[r²SCAN] amorphous InGaZnO4 cooled from the melt at 270 K/ps, O atom (bonded to 2 Ga and 1 Zn; to 2 Ga and 2 Zn without the defect; 3.37 Å from the defect) at an O vacancy (charge +2; the missing O was bonded to 1 In, 1 Ga and 1 Zn; nearest metals Ga at 1.7 Å, Zn at 2.4 Å, In at 2.9 Å, Zn at 3.1 Å and In at 3.6 Å) (remark: not checked against measurements; a learned potential made the glass; the structure isn't a minimum in HSE06; without the cell's charged background, about 0.2 eV higher per unit of positive charge; with the core hole its sign may differ): O 1s BE shift (initial state only) vs. mean O BE of the defect-free film = 0.35 eV, change in the atom's initial-state O 1s binding energy on introducing the defect = -0.48 eV
[r²SCAN] amorphous In-Ga-Zn oxide (In:Ga:Zn = 4:2:3), O atom (bonded to 1 In, 1 Ga and 1 Zn; to 2 In, 1 Ga and 1 Zn without the defect; 2.30 Å from the defect) at an O vacancy (charge +2; the missing O was bonded to 1 In, 1 Ga and 2 Zn; nearest metals Zn at 2.1 Å, In at 2.5 Å, Ga at 2.6 Å, Zn at 2.7 Å and Zn at 3.5 Å) (remark: not checked against measurements; a learned potential made the glass; includes a lasting rearrangement of the glass; without the cell's charged background, about 0.2 eV higher per unit of positive charge; with the core hole its sign may differ): O 1s BE shift (initial state only) vs. mean O BE of the defect-free film = -0.24 eV, change in the atom's initial-state O 1s binding energy on introducing the defect = -0.44 eV
[r²SCAN] amorphous indium gallium zinc oxide with an atomic ratio of In:Ga:Zn = 1:1:4, O atom (bonded to 1 In and 3 Zn; 3.59 Å from the defect) at an O vacancy holding one H (charge -1; as H on metal; the missing O was bonded to 1 In, 1 Ga and 1 Zn; nearest metals Ga at 2.0 Å, In at 2.1 Å, Zn at 2.4 Å, In at 3.2 Å and Zn at 3.5 Å) (remark: not checked against measurements; a learned potential made the glass; it may ionize in a larger cell; metals trap two of the electrons, and in HSE06 such forms are almost never as stable as charge +1; without the cell's charged background, about 0.2 eV higher per unit of positive charge; with the core hole its sign may differ): O 1s BE shift (initial state only) vs. mean O BE of the defect-free film = -0.09 eV, change in the atom's initial-state O 1s binding energy on introducing the defect = -0.09 eV
[r²SCAN] amorphous indium gallium zinc oxide with an atomic ratio of In:Ga:Zn = 2:1:2, O atom (bonded to 3 Zn; 3.92 Å from the defect) at interstitial H (charge -1; as a hydroxyl; nearest metals Zn at 2.3 Å, Zn at 2.4 Å, In at 2.5 Å, In at 2.7 Å and In at 3.3 Å) (remark: not checked against measurements; a learned potential made the glass; metals trap two of the electrons, and in HSE06 such forms are almost never as stable as charge +1; includes a lasting rearrangement of the glass; without the cell's charged background, about 0.2 eV higher per unit of positive charge; with the core hole its sign may differ): O 1s BE shift (initial state only) vs. mean O BE of the defect-free film = -0.58 eV, change in the atom's initial-state O 1s binding energy on introducing the defect = -0.06 eV
[r²SCAN] amorphous indium gallium zinc oxide with an atomic ratio of In:Ga:Zn = 1:1:2, O atom (bonded to 3 In and 1 Ga; 2.74 Å from the defect) at an O vacancy holding two H (charge 0; as two H on metals; the missing O was bonded to 3 In and 1 Zn; nearest metals In at 2.1 Å, Zn at 2.3 Å, In at 2.5 Å, In at 2.6 Å and Zn at 3.4 Å) (remark: not checked against measurements; a learned potential made the glass; includes a lasting rearrangement of the glass; with the core hole its sign may differ): O 1s BE shift (initial state only) vs. mean O BE of the defect-free film = 0.40 eV, change in the atom's initial-state O 1s binding energy on introducing the defect = -0.31 eV
[r²SCAN] amorphous indium gallium zinc oxide with an atomic ratio of In:Ga:Zn = 2:2:1, O atom (bonded to 3 In and 1 Ga; 2.76 Å from the defect) at interstitial H (charge +1; as a hydroxyl; nearest metals Ga at 2.4 Å, Ga at 2.4 Å, In at 2.9 Å, In at 3.1 Å and Ga at 3.1 Å) (remark: not checked against measurements; a learned potential made the glass; without the cell's charged background, about 0.2 eV higher per unit of positive charge; with the core hole its sign may differ): O 1s BE shift (initial state only) vs. mean O BE of the defect-free film = 0.28 eV, change in the atom's initial-state O 1s binding energy on introducing the defect = 0.01 eV
[r²SCAN] amorphous indium gallium zinc oxide with an atomic ratio of In:Ga:Zn = 1:3:2, O atom (bonded to 2 Ga and 1 Zn; 3.31 Å from the defect) at an O vacancy holding two H (charge +2; as one H on metal and a hydroxyl; the missing O was bonded to 1 Ga and 3 Zn; nearest metals Ga at 1.7 Å, Zn at 2.1 Å, Zn at 2.2 Å, Zn at 2.7 Å and Ga at 3.0 Å) (remark: not checked against measurements; a learned potential made the glass; includes a lasting rearrangement of the glass; without the cell's charged background, about 0.2 eV higher per unit of positive charge; with the core hole its sign may differ): O 1s BE shift (initial state only) vs. mean O BE of the defect-free film = -0.54 eV, change in the atom's initial-state O 1s binding energy on introducing the defect = -0.09 eV
[r²SCAN] amorphous Ga-Zn oxide (Ga:Zn = 5:1), O atom (bonded to 3 Ga; 2.41 Å from the defect) at an O vacancy holding one H (charge -1; as H on metal; the missing O was bonded to 3 Ga; nearest metals Ga at 1.6 Å, Ga at 1.8 Å, Ga at 2.1 Å, Ga at 3.4 Å and Ga at 3.4 Å) (remark: not checked against measurements; a learned potential made the glass; metals trap two of the electrons, and in HSE06 such forms are almost never as stable as charge +1; without the cell's charged background, about 0.2 eV higher per unit of positive charge; with the core hole its sign may differ): O 1s BE shift (initial state only) vs. mean O BE of the defect-free film = -0.58 eV, change in the atom's initial-state O 1s binding energy on introducing the defect = -0.48 eV
[r²SCAN] amorphous indium gallium zinc oxide with an atomic ratio of In:Ga:Zn = 4:1:1, O atom (bonded to 2 Ga and 1 Zn; 2.39 Å from the defect) at interstitial H (charge -1; as a hydroxyl; nearest metals Zn at 2.5 Å, In at 2.8 Å, In at 2.8 Å, Ga at 3.0 Å and Ga at 3.1 Å) (remark: not checked against measurements; a learned potential made the glass; it may ionize in a larger cell; metals trap two of the electrons, and in HSE06 such forms are almost never as stable as charge +1; without the cell's charged background, about 0.2 eV higher per unit of positive charge; with the core hole its sign may differ): O 1s BE shift (initial state only) vs. mean O BE of the defect-free film = -0.41 eV, change in the atom's initial-state O 1s binding energy on introducing the defect = -0.68 eV
[r²SCAN] amorphous indium gallium zinc oxide with an atomic ratio of In:Ga:Zn = 1:3:6, O atom (bonded to 4 Zn; 3.52 Å from the defect) at interstitial H (charge -1; as a hydroxyl; nearest metals Zn at 2.4 Å, Zn at 2.5 Å, Ga at 2.8 Å, Ga at 2.9 Å and Zn at 2.9 Å) (remark: not checked against measurements; a learned potential made the glass; it may ionize in a larger cell; metals trap two of the electrons, and in HSE06 such forms are almost never as stable as charge +1; without the cell's charged background, about 0.2 eV higher per unit of positive charge; with the core hole its sign may differ): O 1s BE shift (initial state only) vs. mean O BE of the defect-free film = 0.18 eV, change in the atom's initial-state O 1s binding energy on introducing the defect = 0.23 eV
[r²SCAN] amorphous indium gallium zinc oxide with an atomic ratio of In:Ga:Zn = 1:2:1, O atom (bonded to 1 Ga and 2 Zn; 2.47 Å from the defect) at an O vacancy holding two H (charge +2; as one H on metal and a hydroxyl; the missing O was bonded to 1 In, 2 Ga and 1 Zn; nearest metals Ga at 1.7 Å, Ga at 2.2 Å, In at 2.4 Å, Zn at 2.5 Å and Zn at 3.6 Å) (remark: not checked against measurements; a learned potential made the glass; without the cell's charged background, about 0.2 eV higher per unit of positive charge; with the core hole its sign may differ): O 1s BE shift (initial state only) vs. mean O BE of the defect-free film = -0.16 eV, change in the atom's initial-state O 1s binding energy on introducing the defect = 0.21 eV
[r²SCAN] amorphous indium gallium zinc oxide with an atomic ratio of In:Ga:Zn = 5:1:3, O atom (neighbours Zn at 1.99 Å (which has 4 O), Zn at 1.99 Å (4 O), Ga at 2.05 Å (5 O), In at 2.10 Å (5 O)), quenched structure 3, no defects (remark: not checked against measurements; a learned potential made the glass): O 1s BE shift (initial state only) vs. mean O BE of the defect-free film = -0.09 eV